Simulation summary

PET-OMat-S (machine-learned potential) gives Co3Fe4 [I4/mmm, #139] (remark: without LO-TO splitting) a highest-frequency Γ mode without LO–TO splitting of 289 cm^-1.
GGA-PBEsol gives ZnMo2(10-10) surface [P-3m1, #164] (19.1 Å thin film) a WF of 4.04 eV.
PET-OMat-S (machine-learned potential) gives neutral N on the C site (NC) in MoNb4CN4 [P3m1, #156] (40-site supercell, all Δμ = 0 relative to the elemental phases) a ΔE_f of -0.90 eV.
GGA-PBEsol predicts that In6PSb5(110) surface [C2/m, #12] (7.9 Å thin film) has an ionization potential of 4.34 eV.